{"formula": "Pb₂TiSnO₆", "sg": "P4mm", "xc": "DFT-PBEsol", "lowest ω_opt(Γ) (< 0 if imaginary) [cm^-1]": -90.96, "mean high-frequency relative permittivity": 6.768}
{"formula": "InGa₂Sb₃", "sg": "I4̄m2", "xc": "DFT-PBEsol", "lowest ω_opt(Γ) (< 0 if imaginary) [cm^-1]": 41.47}
{"formula": "CsCl-type ScRu", "case": "-0.75% isotropic strain within the (001) plane", "xc": "DFT-PBE", "lowest ω_opt(Γ) (< 0 if imaginary) [cm^-1]": 213.1}
{"formula": "CdI2-type HfSe₂", "case": "+3.6% shear, axes [112̄0] and [0001]", "xc": "MACE-MPA-0+D3(BJ) (machine-learned potential)", "lowest ω_opt(Γ) (< 0 if imaginary) [cm^-1]": 120.7}